DFT results

When LaMg2Ge2 (P-3m1, #164) is calculated with PBEsol, the electronic DOS in a window of about ±0.2 eV centered on the Fermi energy is 0.544 states/eV per atom, the Voigt–Reuss–Hill shear modulus is 27.04 GPa, the E_VRH is 70.07 GPa, the C11 is 94.82 GPa, the C12 is 39.22 GPa and the C13 is 42.13 GPa.
We ran r2SCAN on A15 Nb3Ga and found that its electronic DOS in a window of about ±0.2 eV centered on the Fermi energy is 1.417 states/eV per atom.
We ran LDA on Y2C (R-3m) and found that its electronic DOS in a window of about ±0.2 eV centered on the Fermi energy is 0.946 states/eV per atom and its mean magnitude of the group velocity on the Fermi surface is 2.299 10⁵ m/s.
We ran r2SCAN on Li2PtGa (F-43m, #216) and found that its electronic DOS in a window of about ±0.2 eV centered on the Fermi energy is 0.324 states/eV per atom and its mean magnitude of the group velocity on the Fermi surface is 9.103 10⁵ m/s.
When AgCuAl2 (Fm-3m, #225) is calculated with PBEsol, the electronic DOS in a window of about ±0.2 eV centered on the Fermi energy is 0.387 states/eV per atom and the mean magnitude of the group velocity on the Fermi surface is 8.901 10⁵ m/s.
We ran revTPSS on MgSnO2 (R3m, #160) (on the lattice of MgZnO2) and found that its electronic DOS in a window of about ±0.2 eV centered on the Fermi energy is 0.174 states/eV per atom and its mean magnitude of the group velocity on the Fermi surface is 4.701 10⁵ m/s.
We ran r2SCAN on WGeSi (I4mm, #107) and found that its electronic DOS in a window of about ±0.2 eV centered on the Fermi energy is 0.102 states/eV per atom, its unscreened plasma energy averaged over polarisation directions is 2.610 eV, its unscreened plasma energy in the basal plane is 2.510 eV, its Drude plasma frequency for light polarized along c is 2.798 eV, its ρ × λ (directional average) is 52.60 10⁻¹⁶ Ω m² and its ρ_0λ within the basal plane is 56.57 10⁻¹⁶ Ω m².
When B11 ZrAg (P4/nmm, #129) is calculated with AM05, the electronic DOS in a window of about ±0.2 eV centered on the Fermi energy is 0.548 states/eV per atom and the mean magnitude of the group velocity on the Fermi surface is 5.074 10⁵ m/s.
When Ta3Ru2Ga (P4/mmm) is calculated with LDA, the electronic DOS in a window of about ±0.2 eV centered on the Fermi energy is 0.679 states/eV per atom.
We ran LDA on CaSn (Cmcm, #63) and found that its electronic DOS in a window of about ±0.2 eV centered on the Fermi energy is 0.505 states/eV per atom and its mean magnitude of the group velocity on the Fermi surface is 4.144 10⁵ m/s.
When ZrS (P-6m2, #187) (on the lattice of TiS) is calculated with r2SCAN, the electronic DOS in a window of about ±0.2 eV centered on the Fermi energy is 0.143 states/eV per atom.
We ran PBE on rock salt TaC (at 5 GPa) and found that its electronic DOS in a window of about ±0.2 eV centered on the Fermi energy is 0.306 states/eV per atom and its mean magnitude of the group velocity on the Fermi surface is 9.851 10⁵ m/s.
When NiB (Cmcm, #63) (-2.4% biaxial strain in the (100) plane, other dimensions held) is calculated with PBEsol, the electronic DOS in a window of about ±0.2 eV centered on the Fermi energy is 0.269 states/eV per atom, the mean magnitude of the group velocity on the Fermi surface is 4.596 10⁵ m/s, the unscreened plasma energy averaged over polarisation directions is 4.911 eV, the ρ × λ (directional average) is 11.19 10⁻¹⁶ Ω m², the energy relative to the unstrained structure is 19.89 meV per atom and the direction-averaged in-plane stress σ_ip (positive for tension) is -18.05 GPa.
We ran PBEsol on SbGaNAs (Pmm2, #25) and found that its electronic DOS in a window of about ±0.2 eV centered on the Fermi energy is 0.243 states/eV per atom, its mean magnitude of the group velocity on the Fermi surface is 5.704 10⁵ m/s, its unscreened plasma energy averaged over polarisation directions is 3.550 eV and its ρ × λ (directional average) is 25.10 10⁻¹⁶ Ω m².
We ran PBE on hcp La (P63/mmc) and found that its electronic DOS in a window of about ±0.2 eV centered on the Fermi energy is 1.943 states/eV per atom.
When Be (P63/mmc) (+1.2% uniaxial strain along [0001]) is calculated with LDA, the electronic DOS in a window of about ±0.2 eV centered on the Fermi energy is 0.057 states/eV per atom, the unscreened plasma energy averaged over polarisation directions is 5.401 eV, the unscreened plasma energy in the basal plane is 5.766 eV, the Drude plasma frequency for light polarized along c is 4.585 eV, the ρ × λ (directional average) is 20.99 10⁻¹⁶ Ω m² and the ρ_0λ within the basal plane is 18.90 10⁻¹⁶ Ω m².
We ran r2SCAN on hcp Re (P63/mmc) and found that its electronic DOS in a window of about ±0.2 eV centered on the Fermi energy is 0.741 states/eV per atom.
We ran PBE on Ti2CN (R-3m, #166) and found that its electronic DOS in a window of about ±0.2 eV centered on the Fermi energy is 0.325 states/eV per atom and its mean magnitude of the group velocity on the Fermi surface is 6.091 10⁵ m/s.
When O3-NaTiO2 is calculated with LDA, the electronic DOS in a window of about ±0.2 eV centered on the Fermi energy is 0.464 states/eV per atom and the mean magnitude of the group velocity on the Fermi surface is 3.356 10⁵ m/s.
When hexagonal NbB2 is calculated with r2SCAN, the electronic DOS in a window of about ±0.2 eV centered on the Fermi energy is 0.327 states/eV per atom, the mean magnitude of the group velocity on the Fermi surface is 8.561 10⁵ m/s, the unscreened plasma energy averaged over polarisation directions is 8.629 eV, the unscreened plasma energy in the basal plane is 8.495 eV, the Drude plasma frequency for light polarized along c is 8.890 eV and the ρ × λ (directional average) is 6.031 10⁻¹⁶ Ω m².
We ran LDA on C54 TiSi2 (-0.75% uniaxial strain along [010]) and found that its electronic DOS in a window of about ±0.2 eV centered on the Fermi energy is 0.352 states/eV per atom, its energy relative to the unstrained structure is 0.792 meV per atom and its uniaxial stress (tension positive) is -2.598 GPa.
We ran LDA on L12 AuCu3 (Pm-3m) (at 8 GPa) and found that its electronic DOS in a window of about ±0.2 eV centered on the Fermi energy is 0.258 states/eV per atom.
When rhombohedral Sb (R-3m, #166) (+1% biaxial strain in the (0001) plane) is calculated with PBEsol (remark: doubtful), the electronic DOS in a window of about ±0.2 eV centered on the Fermi energy is 0.076 states/eV per atom, the unscreened plasma energy averaged over polarisation directions is 2.689 eV, the unscreened plasma energy in the basal plane is 2.966 eV, the ρ × λ (directional average) is 64.63 10⁻¹⁶ Ω m² and the ρ_0λ within the basal plane is 56.18 10⁻¹⁶ Ω m².
When white tin (Sn) (+1% biaxial strain in the (001) plane) is calculated with r2SCAN, the electronic DOS in a window of about ±0.2 eV centered on the Fermi energy is 0.452 states/eV per atom, the mean magnitude of the group velocity on the Fermi surface is 13.29 10⁵ m/s, the unscreened plasma energy averaged over polarisation directions is 9.021 eV, the unscreened plasma energy in the basal plane is 9.299 eV, the Drude plasma frequency for light polarized along c is 8.438 eV and the ρ × λ (directional average) is 8.684 10⁻¹⁶ Ω m².